Calculated properties

According to HSE, Ba2 P1 (No. 139) (fixed Ba2As cell) has a lowest optical phonon frequency at Γ (imaginary shown as negative) of -48.66 cm^-1.

According to GGA-PBEsol, Si2 V3 W1 (No. 42) has a lowest optical phonon frequency at Γ (imaginary shown as negative) of 125.1 cm^-1, a λ_ep of 0.822 and a mean free path l_e of conduction electrons at 300 K of 1.972 nm.

According to r²SCAN, B1 Be2 F2 K1 O3 (No. 155) (-2.25% biaxial strain in (10-10), no Poisson relaxation) has a lowest optical phonon frequency at Γ (imaginary shown as negative) of 69.87 cm^-1, a relative permittivity ε_r (electronic contribution, averaged over directions) of 2.181 and a zero-frequency electronic refractive index (directional average) of 1.477. Experiment gives unstrained B1 Be2 F2 K1 O3 (R32) a refractive index of 1.41 (at 400 nm, along c).

At the r²SCAN level, Rb2AuH5 (I4mm) shows a lowest optical phonon frequency at Γ (imaginary shown as negative) of 63.52 cm^-1.

At the PET-OMat-S (machine-learned potential) level, rock-salt titanium monocarbide (under uniaxial strain of +1.5% in the [110] direction) shows a lowest optical phonon frequency at Γ (imaginary shown as negative) of 449.1 cm^-1.

At the GGA-PBEsol level, Be1 Ge1 Os1 (No. 107) (fixed BeOsSi cell) shows a lowest optical phonon frequency at Γ (imaginary shown as negative) of 206.6 cm^-1, a relative permittivity ε_r (electronic contribution, averaged over directions) of 17.04 and a zero-frequency electronic refractive index (directional average) of 4.128.

At the PET-OMAD-S (machine-learned potential) level, C2 Ge1 Si5 (No. 38) shows a lowest optical phonon frequency at Γ (imaginary shown as negative) of 114.5 cm^-1.

At the GGA-PBEsol level, Be1 S3 Zn2 (No. 44) (pressure: 3 GPa) shows a lowest optical phonon frequency at Γ (imaginary shown as negative) of 89.41 cm^-1, a relative permittivity ε_r (electronic contribution, averaged over directions) of 5.880 and a zero-frequency electronic refractive index (directional average) of 2.425.

At the DFT-LDA level, Ga3 In1 S2 Te2 (No. 156) shows a lowest optical phonon frequency at Γ (imaginary shown as negative) of 17.85 cm^-1.

At the r²SCAN level, Cl3 In1 Li2 (No. 71) shows a lowest optical phonon frequency at Γ (imaginary shown as negative) of -31.46 cm^-1.

At the HSE level, Cs2 Pb1 Sb2 (No. 72) shows a lowest optical phonon frequency at Γ (imaginary shown as negative) of 28.68 cm^-1.

At the GGA-PBEsol level, Ba1 Bi1 K1 O6 W1 (No. 216) shows a lowest optical phonon frequency at Γ (imaginary shown as negative) of -109.5 cm^-1.

According to HSE, SrMg2H6 (P4/mmm) has a lowest optical phonon frequency at Γ (imaginary shown as negative) of 163.6 cm^-1.

According to rVV10, InSiTe3 (P-31m) (-2.4% uniaxial strain along [1-100]) has a lowest optical phonon frequency at Γ (imaginary shown as negative) of 27.16 cm^-1.

At the r²SCAN level, Cd1 Mg4 O6 Zn1 (No. 10) shows a lowest optical phonon frequency at Γ (imaginary shown as negative) of 113.8 cm^-1, a mean phonon thermal conductivity κ_ph at a temperature of 300 K of 5.324 W/(m·K) and a mean κ_lat of the monoisotopic crystal at T = 300 K of 5.406 W/(m·K).

According to r²SCAN, CaHfF6 (C2/m) has a lowest optical phonon frequency at Γ (imaginary shown as negative) of 16.05 cm^-1, a relative permittivity ε_r (electronic contribution, averaged over directions) of 1.875 and a zero-frequency electronic refractive index (directional average) of 1.369.

At the r²SCAN level, cubic titanium trialuminide (under uniaxial strain of +1% in the [110] direction) shows a lowest optical phonon frequency at Γ (imaginary shown as negative) of 266.7 cm^-1.

According to MACE-MPA-0 (machine-learned potential), Cu1 S3 Sr1 Y1 (No. 63) has a lowest optical phonon frequency at Γ (imaginary shown as negative) of 56.22 cm^-1.

At the PET-OMat-S (machine-learned potential) level, Heusler Co2MnGa (No. 225) (+2% biaxial strain in (111), no Poisson relaxation) shows a lowest optical phonon frequency at Γ (imaginary shown as negative) of 201.1 cm^-1.

At the GGA-PBEsol level, Na1 Pt2 Te3 (No. 166) shows a lowest optical phonon frequency at Γ (imaginary shown as negative) of 31.60 cm^-1.

According to r²SCAN, MnPd5 (Cmmm) has a lowest optical phonon frequency at Γ (imaginary shown as negative) of 119.6 cm^-1.

According to AM05, Li2CsI3 (P-4m2) (at 4 GPa) has a lowest optical phonon frequency at Γ (imaginary shown as negative) of 30.61 cm^-1, a relative permittivity ε_r (electronic contribution, averaged over directions) of 3.685, a zero-frequency electronic refractive index (directional average) of 1.919 and a birefringence (n_e − n_o) of 0.002.

At the GGA-PBEsol level, CdZn3Se3Te (Pmm2) (+1.2% uniaxial strain along [010]) shows a lowest optical phonon frequency at Γ (imaginary shown as negative) of 44.72 cm^-1.

At the rVV10 level, Ga2 In2 S3 Se1 (No. 8) (+2% (100) biaxial strain) shows a lowest optical phonon frequency at Γ (imaginary shown as negative) of 50.83 cm^-1.

According to SevenNet-0+D3(BJ) (machine-learned potential), Mg2C (Fm-3m) (+3% biaxial strain in the (001) plane) has a lowest optical phonon frequency at Γ (imaginary shown as negative) of 319.6 cm^-1.

According to GGA-PBEsol, Ba1 Hf1 N2 (No. 129) has a lowest optical phonon frequency at Γ (imaginary shown as negative) of 66.80 cm^-1.

At the r²SCAN level, Na2TlPSe4 (I-42m) (at 4 GPa) shows a lowest optical phonon frequency at Γ (imaginary shown as negative) of 12.11 cm^-1, a relative permittivity ε_r (electronic contribution, averaged over directions) of 6.094, a zero-frequency electronic refractive index (directional average) of 2.469 and a birefringence (n_e − n_o) of 0.156.

At the r2SCAN+D3(BJ) level, O5 Se1 Ti3 (No. 157) (remark: doubtful: two programs disagree under rVV10) shows a lowest optical phonon frequency at Γ (imaginary shown as negative) of 58.18 cm^-1.

According to HSE, vanadium digermanide (VGe2) (No. 139) has a lowest optical phonon frequency at Γ (imaginary shown as negative) of 169.6 cm^-1.

At the r²SCAN level, Be2 Hg1 Se4 Zn1 (No. 156) shows a lowest optical phonon frequency at Γ (imaginary shown as negative) of 23.82 cm^-1.

According to r2SCAN+D3(BJ)-ATM, Cd1 I6 In1 Rb1 (No. 149) has a lowest optical phonon frequency at Γ (imaginary shown as negative) of 27.70 cm^-1, a relative permittivity ε_r (electronic contribution, averaged over directions) of 3.816 and a zero-frequency electronic refractive index (directional average) of 1.954.

According to GGA-PBEsol, C1 Si3 Sn4 (No. 156) (+1.5% (0001) biaxial strain) has a lowest optical phonon frequency at Γ (imaginary shown as negative) of 42.40 cm^-1.